Simulation summary

| Formula | Space group | System | Functional | Remark | Result | measured |
|---|---|---|---|---|---|---|
| wurtzite-stannite ZnAg2GeS4 | - | - | PBEsol | without LO-TO splitting | ω_max(Γ) 384 1/cm | - |
| Hf2Ti2VSe10 | C2/m | - | HSEsol | - | maximum spin magnetic moment on a single atom 1.722 μ_B | - |
| BiSnIn2Au2 | R3m | - | rSCAN | - | electronic density of states near the Fermi level (within about 0.4 eV) 0.373 states/eV per atom | - |
| Rh4Ir5 | I4/mmm | (100)-oriented surface, 8.1 Å film | optB88-vdW | doubtful: it includes the strain energy of another functional's geometry | surface energy 2.85 J/m^2 | - |
| Zn2Ti3N | P4_132 | (001)-oriented surface, 5.1 Å film | LDA | doubtful: it includes the strain energy of another functional's geometry | surface energy 2.54 J/m^2 | - |
| Nb2Ti2BaO6 | P4/mmm | neutral O-site vacancy (3-fold site), 33-atom cell | r2SCAN | - | mean outward displacement of first-shell atoms from the defect site 0.148 Å; maximum change in position of a host atom 0.176 Å | - |
| rock-salt gallium nitride | Fm-3m | Al dopant on a Ga site, 6.25% Al | TASK | - | calculated maximum gap around the Fermi energy 1.990 eV; calculated highest occupied to lowest unoccupied eigenvalue gap 1.990 eV | undoped GaN (hexagonal, P63mc): band gap 3.5 eV (0 K) |
| HfZr6N7 | C2/m | neutral Hf-on-Zr antisite (site 3 of 3), 28-atom cell, from the pure elements | PBEsol | - | formation enthalpy 0.11 eV | - |
| Cd4Zn3S7 | Imm2 | - | r2SCAN | - | formation energy per atom -0.88 eV/atom | - |
| ordered Mg0.5Zn0.5O | Pmm2 | Al dopant on a Zn site (site 2 of 3), 1 in 8 | r2SCAN | - | unit cell dimension a 3.231 Å; b 6.453 Å; lattice constant c 9.079 Å; ⟨d⟩ from the doped site to its 4 NNs 1.795 Å; relative variation of the volume per atom 0.138 % | - |
| Nb4Ta3N7 | I4/mmm | B dopant on a N site (site 4 of 4), 7.14% B | r2SCAN+SOC | - | electronic density of states near the Fermi level (within about 0.4 eV) 0.385 states/eV per atom | - |
| Al4ScY | F-43m | Zr dopant on a Sc site, 1 in 8 | r2SCAN+SOC | doubtful | energy of substitution -0.15 eV | - |